Calculated properties

We ran r²SCAN on Sr$_{3}$InB$_{3}$O$_{9}$ (space group #148) (temperature: 300 K) and found that its cutoff frequency for 50% of the phonon heat transport in 100 nm grains is 55 cm-1 and its cutoff frequency for 90% of the phonon heat transport in 100 nm grains is 160 cm-1. When DyMoO4F (space group P21/c) (at 600 K) is calculated with r²SCAN, the cutoff frequency for 50% of the phonon heat transport in 100 nm grains is 55 cm-1 and the cutoff frequency for 90% of the phonon heat transport in 100 nm grains is 776 cm-1.